First-principles data

Crystal; Space group; Case; Theory; Formation energy from the elements [eV per atom]; expt.
Zn3CoO4; P3m1; -; r²SCAN+U; -1.6; -
ZnAl2B2ON4; P2_1; -; r2SCAN; -1.5; -
Mn2WO7; P-1; -; r²SCAN+U+rVV10; -1.9; -
Mo5NiP2; I4/mcm; -; r²SCAN+rVV10; -0.3; -
Y7B; Pmma; -; r2SCAN; -0.1; -
Zn3VO5; C2/m; -; r²SCAN+U; -1.9; -
As2PoTe2; R-3m; -; r²SCAN+D4; 0.1; -
NbAsO3; P-1; -; r²SCAN+rVV10; -2.2; -
Bi2CrSbS6; P2_1/c; -; r²SCAN+rVV10; -0.5; -
Pr2Mn4GeSiC2; Amm2; -; r2SCAN; -0.4; -
Mg2MoSe3; P-1; -; r²SCAN+rVV10; -1.1; -
YCoTiI7; C2/m; -; r²SCAN+U+rVV10; -1.0; -
Y2TaTe5; P-1; -; r²SCAN+rVV10; -1.1; -
Fe4Rh3Pd; P4/mmm; -; r2SCAN; -0.2; -
Ga2SiS5; I-42d; -; r²SCAN+rVV10; -0.8; -
Cu2Sc2O5; I4_1/amd; -; r²SCAN+U; -2.3; -
Ta2NO7; P-1; -; r²SCAN+rVV10; -2.2; -
Ru2Si; Pnma; -; r2SCAN; -0.4; -
CrB-type molybdenum monoboride; -; without spin polarization; r2SCAN; -0.5; MoB (phase not stated): formation enthalpy = -21 kcal/mol, or -0.455 eV/atom (298 K)
CaNF; C2/m; -; r2SCAN; -2.4; -
MgTi2; I4/mmm; without spin polarization; r2SCAN; 0.0; -
Mn2FeCo; P4/mmm; -; r2SCAN; 0.0; -
BaPdSc2O6; Cmcm; -; r2SCAN; -2.7; -
CuMoF5; P-1; -; r²SCAN+U; -2.3; -